Within r2SCAN, ordered Ru₃Al₂Si₀.₅Ge₀.₅ (C2/m, monoclinic) is found to have a formation energy from the elements of -0.69 eV per atom.

Within r2SCAN, Ir incorporated on the vanadium sublattice in lutetium vanadate (C2/c, monoclinic) (substitution level 1/4) is found to have a cell spin magnetic moment of 1.999 μ_B and a highest spin magnetic moment among all atomic sites of 1.104 μ_B.

A neutral Ba interstitial in Ba3In2O5Se (P4/mmm) (33-atom cell) was studied in r2SCAN, where its calculated largest energy gap near the Fermi level equals 1.308 eV and its calculated energy separation between the highest filled and lowest empty states equals 0.299 eV.

AgPd₅Al (P1, triclinic) was studied in WC, where its near-Fermi-level density of states (DOS, window half-width ≈ 0.4 eV) equals 0.666 states/eV per atom.

hafnium digermanide(110) (Cmcm, orthorhombic) (film thickness 7.3 Å) was studied in r2SCAN, where its workfunction equals 3.27 eV.

Ru₃Pt₂Ni (P3m1, trigonal) was studied in r2SCAN, where its near-Fermi-level density of states (DOS, window half-width ≈ 0.2 eV) equals 1.207 states/eV per atom, its polycrystalline shear modulus in the Voigt-Reuss-Hill approximation equals 104.8 GPa, its isotropic Young's modulus in the Voigt–Reuss–Hill (VRH) scheme equals 280.6 GPa, its elastic constant C11 equals 458.0 GPa, its elastic constant C12 equals 212.2 GPa and its elastic constant C13 equals 200.3 GPa.

Within r2SCAN, the (100) surface of SnPtO4 (Cmmm) (9.8 Å film) (remark: doubtful) is found to have a shortest interatomic distance of 1.970 angstrom.

Within r2SCAN, Bi substituting for Ge (site 1 of 3) in BaGe2 (Pnma) (1 in 32) is found to have an a-axis length of 9.156 angstrom, a lattice parameter b of 6.872 angstrom, a unit cell dimension c of 11.75 angstrom, a mean dopant-site bond length (CN = 3) of 2.828 angstrom and a volume change per atom of 0.610 %.

Ta incorporated on the Sn sublattice in dicalcium stannate (Pbam, orthorhombic) (substitution level 1/4) was studied in PBEsol, where its substitution energy equals -2.94 eV.

Within BEEF-vdW, Br incorporated on the S sublattice (site 4 of 4) in ZrMoS₄ (P3̄m1, trigonal) (substitution level 1/32) is found to have a near-Fermi-level density of states (DOS, window half-width ≈ 0.4 eV) of 0.357 states/eV per atom.

Within r2SCAN, As incorporated on the N sublattice (site 4 of 4) in VW₄CN₄ (P3m1, trigonal) (substitution level 1/16) is found to have a substitution energy of 3.50 eV.

A neutral In vacancy (3-fold site) in In2S (R-3m) (24-atom cell, In-rich) was studied in HSE06 (remark: doubtful: it includes the strain energy of another functional's geometry), where its ΔE_f equals -0.13 eV.

Within r2SCAN, Li₃CeSb₂ (P3̄m1, trigonal) is found to have a highest spin magnetic moment among all atomic sites of 1.041 μ_B.

Fe₂Pt₂Ni₃(100) (C2/m, monoclinic) (film thickness 8.1 Å) was studied in MACE-MPA-0 (machine-learned potential), where its surface energy σ equals 2.32 J m⁻².

Within MACE-MPA-0+D3(BJ) (machine-learned potential), Sb incorporated on the S sublattice (next to 2 Ac, 1 La and 3 Rb) in Rb₂AcLaS₄ (P2/m, monoclinic) (substitution level 1/16) is found to have a substitution energy of 3.60 eV.

Au₄CuGa(010) (Cmmm, orthorhombic) (film thickness 21.7 Å) was studied in vdW-DF-C09 (remark: doubtful), where its near-Fermi-level density of states (DOS, window half-width ≈ 0.2 eV) equals 0.257 states/eV per atom.

BaZnSn₂(001) (Cmcm, orthorhombic) (film thickness 9.5 Å) was studied in r2SCAN+SOC, where its workfunction equals 3.53 eV.

Within SevenNet-l3i5 (machine-learned potential), ordered Sr₃Al₀.₅In₀.₅O (Fm3̄m, cubic) is found to have a volume per atom of 28.5 Å3/atom.

The (001) surface of LaIr4B4 (P42/n) (7.9 Å film) was studied in r2SCAN, where its workfunction equals 4.28 eV.

Within r2SCAN+SOC, ordered HfTe₀.₅Se₃.₅ (Pm, monoclinic) is found to have a formation energy from the elements of -0.82 eV per atom.

P substituting for C (3-fold site) in Y2Cr2C3 (C2/m) (1 in 12) was studied in r2SCAN, where its near-Fermi-level density of states (DOS, window half-width ≈ 0.4 eV) equals 0.589 states/eV per atom.

The (111) surface of Pt3In8Ga (Pm-3m) (3.7 Å film) was studied in HSE06 (remark: doubtful), where its near-Fermi-level density of states (DOS, window half-width ≈ 0.2 eV) equals 0.452 states/eV per atom.

The (001) surface of ZrCoGe (P4/nmm) (19.2 Å film) was studied in LDA, where its calculated electronic band gap equals 0.00 eV.

Within r2SCAN, Ca₃Ag₂F₈(001) (P2/m, monoclinic) (film thickness 9.6 Å) is found to have an EA of 3.38 eV.

Within BEEF-vdW, Co substituting for Ni in Nb3NiSe6 (P6322) (1 in 4) (remark: not the ground state) is found to have a near-Fermi-level density of states (DOS, window half-width ≈ 0.4 eV) of 0.585 states/eV per atom, a spin polarization around the Fermi energy of 1.36 %, a cell spin magnetic moment of 7.085 μ_B and a highest spin magnetic moment among all atomic sites of 1.804 μ_B.

ordered MoOI₃.₅Cl₀.₅ (P1, triclinic) was studied in r2SCAN+rVV10 (remark: doubtful: the cell and its end members may not have kept one structure), where its MoOCl₄–MoOI₄ mixing energy (I4 endmembers as reference) equals 5.300 meV atom⁻¹.

CaBiO₂I(100) (I4mm, tetragonal) (film thickness 9.9 Å) was studied in HSE06, where its mean nearest-neighbour (NN) spacing equals 2.410 angstrom, its slab thickness between the outermost nuclei equals 8.031 angstrom and its shortest interatomic distance equals 2.066 angstrom.

WSi(100) (P4/nmm, tetragonal) (film thickness 11.0 Å) was studied in LDA, where its workfunction equals 4.64 eV.

Cu incorporated on the Co sublattice in Co₂HfSi₂ (I4/mmm, tetragonal) (substitution level 1/10) was studied in HSE06, where its near-Fermi-level density of states (DOS, window half-width ≈ 0.4 eV) equals 0.325 states/eV per atom.

Pd₄Pt₄Si (Cm, monoclinic) was studied in PBEsol, where its formation energy from the elements equals -0.21 eV per atom.

Within r2SCAN0, CuAgSiSSe₂ (P2₁, monoclinic) is found to have a calculated electronic band gap of 2.91 eV.

Within HSE06, BiAlF6 (R-3) is found to have a calculated largest energy gap near the Fermi level of 7.159 eV and a calculated energy separation between the highest filled and lowest empty states of 7.159 eV.